Ru(0001), with a full layer of H in fcc hollows, surface Ru atom (bonded to 2 H and 9 Ru, and to O of the adsorbate; level with the adsorbate-free surface's top heavy atom; one of 3 alike) beside reacted O2 (turned into HO2 (with H from the slab, on Ru)), coverage 0.99 per nm² by RPBE ΔSCF on r2SCAN+rVV10 geometries (remark: other products may be lower) → core-level Ru 3d5/2 binding energy (from the Fermi level, calibrated to one measured line) 280.01 eV, core-level Ru 3d5/2 binding-energy shift (relative to the substrate's own line) 0.01 eV